| formula | symmetry | case | method | remark | result |
|---|---|---|---|---|---|
| orthorhombic C2Ge6PbSi7 | Imm2, orthorhombic | -0.8% uniaxial strain parallel to [001] | WC | - | density of electronic states g(E) within roughly 0.4 eV on either side of the Fermi level 0.225 states/eV per atom |
| orthorhombic Au2Cd2La | Fmmm, orthorhombic | - | GGA-PBEsol | - | density of electronic states g(E) within roughly 0.4 eV on either side of the Fermi level 0.509 states/eV per atom; highest phonon frequency at q = 0 for the cell used in the calculation 170.4 cm⁻¹ |
| Ca4LaY3Zn4 | Cm | - | GGA-PBEsol | doubtful: it relaxed to a cell whose proportions differ from the given one's by over 8% | density of electronic states g(E) within roughly 0.4 eV on either side of the Fermi level 0.955 states/eV per atom; Hill shear modulus 22.56 GPa; Young's modulus (Voigt–Reuss–Hill average) 55.85 GPa; highest phonon frequency at q = 0 for the cell used in the calculation 194.8 cm⁻¹; excess enthalpy over a mechanical mixture of I4mm CaLaZn and I4mm CaYZn 5.725 meV/atom; Hill-averaged Poisson ratio 0.238 |
| orthorhombic OPt2S | Fmmm, orthorhombic | - | LDA | - | density of electronic states g(E) within roughly 0.4 eV on either side of the Fermi level 0.220 states/eV per atom |
| AlGa | Cm | - | GGA-PBEsol | - | density of electronic states g(E) within roughly 0.4 eV on either side of the Fermi level 0.249 states/eV per atom; highest phonon frequency at q = 0 for the cell used in the calculation 376.8 cm⁻¹ |
| tetragonal As3Fe8Sb | I4mm, tetragonal | - | r2SCAN+rVV10 | - | density of electronic states g(E) within roughly 0.4 eV on either side of the Fermi level 0.518 states/eV per atom; spin polarisation near the Fermi level -30.67 %; largest on-site spin moment 3.026 Bohr magnetons |
| InAl2N2P | Cm | - | LDA | - | density of electronic states g(E) within roughly 0.4 eV on either side of the Fermi level 0.073 states/eV per atom |
| tetragonal Au2NbV | P4/mmm, tetragonal | - | mBEEF | - | density of electronic states g(E) within roughly 0.4 eV on either side of the Fermi level 0.942 states/eV per atom; excess enthalpy over a mechanical mixture of P4/mmm NbAu and P4/mmm VAu 13.84 meV/atom |
| B2 NiAl | Pm-3m | - | r2SCAN+rVV10 | - | density of electronic states g(E) within roughly 0.4 eV on either side of the Fermi level 0.427 states/eV per atom |
| monoclinic Ir10TaW | C2/m, monoclinic | - | vdW-DF-C09 | - | density of electronic states g(E) within roughly 0.4 eV on either side of the Fermi level 0.644 states/eV per atom |
| GeSi5C5Sn | P3m1 | +1.6% biaxial strain in the (0001) plane | PBEsol+D3(BJ) | - | density of electronic states g(E) within roughly 0.4 eV on either side of the Fermi level 0.103 states/eV per atom |
| Ni2Cu3Al2 | C2/m | - | HSE | - | density of electronic states g(E) within roughly 0.4 eV on either side of the Fermi level 0.263 states/eV per atom |
| hexagonal C2SiTi2W | P-6m2, hexagonal | - | MS-B86bl | - | density of electronic states g(E) within roughly 0.4 eV on either side of the Fermi level 0.395 states/eV per atom |
| Au3Ag | Pmm2 | - | HISS | - | density of electronic states g(E) within roughly 0.4 eV on either side of the Fermi level 0.214 states/eV per atom |
| Fe3N2 | I4/mmm | +1.5% uniaxial strain along [100], other dimensions held | HSE | not the ground state | density of electronic states g(E) within roughly 0.4 eV on either side of the Fermi level 0.327 states/eV per atom; largest on-site spin moment 3.769 Bohr magnetons; E(ε) − E(0) 2.440 meV/atom; uniaxial tensile stress (negative in compression) 4.584 GPa |
| monoclinic AlAsGa3NSb2 | Pm, monoclinic | - | GGA-PBEsol | - | density of electronic states g(E) within roughly 0.4 eV on either side of the Fermi level 0.148 states/eV per atom; highest phonon frequency at q = 0 for the cell used in the calculation 520.1 cm⁻¹; excess enthalpy over a mechanical mixture of Pm Ga3AlNAs3 and Pm Ga3AlNSb3 -6.227 meV/atom |
| rhombohedral Ga7NP3Sb3 | R3m, rhombohedral | - | GGA-PBEsol | - | density of electronic states g(E) within roughly 0.4 eV on either side of the Fermi level 0.141 states/eV per atom |
| monoclinic Bi2CaZr | C2/m, monoclinic | - | r²SCAN | - | density of electronic states g(E) within roughly 0.4 eV on either side of the Fermi level 0.267 states/eV per atom |
| B2 AlCo | - | - | HSE | doubtful | density of electronic states g(E) within roughly 0.4 eV on either side of the Fermi level 0.253 states/eV per atom; highest phonon frequency at q = 0 for the cell used in the calculation 406.6 cm⁻¹ |
| white tin (tin) | - | - | vdW-DF3-opt2 | - | density of electronic states g(E) within roughly 0.4 eV on either side of the Fermi level 0.517 states/eV per atom |
| tetragonal Co4NbV3 | I4/mmm, tetragonal | - | GGA-PBEsol | - | density of electronic states g(E) within roughly 0.4 eV on either side of the Fermi level 1.179 states/eV per atom; Hill shear modulus 75.23 GPa; Young's modulus (Voigt–Reuss–Hill average) 204.3 GPa; highest phonon frequency at q = 0 for the cell used in the calculation 326.2 cm⁻¹; excess enthalpy over a mechanical mixture of P4/mmm CoV and P4/mmm CoNb 31.76 meV/atom; Hill-averaged Poisson ratio 0.358 |
| CaAuAgSiGe | C2221 | - | vdW-DF2 | - | density of electronic states g(E) within roughly 0.4 eV on either side of the Fermi level 0.349 states/eV per atom; excess enthalpy over a mechanical mixture of I-4m2 CaAuAgGe2 and I-4m2 CaAuAgSi2 4.654 meV/atom |
| Zr3Ru6Sn2Ge | Immm | - | GGA-PBEsol | - | density of electronic states g(E) within roughly 0.4 eV on either side of the Fermi level 0.224 states/eV per atom; Hill shear modulus 107.6 GPa; Young's modulus (Voigt–Reuss–Hill average) 277.1 GPa; highest phonon frequency at q = 0 for the cell used in the calculation 246.2 cm⁻¹; excess enthalpy over a mechanical mixture of Fm-3m ZrRu2Sn and Fm-3m ZrRu2Ge 9.614 meV/atom; Hill-averaged Poisson ratio 0.287 |
| tetragonal Pt4Ta | I4/m, tetragonal | - | HSE | - | density of electronic states g(E) within roughly 0.4 eV on either side of the Fermi level 0.727 states/eV per atom |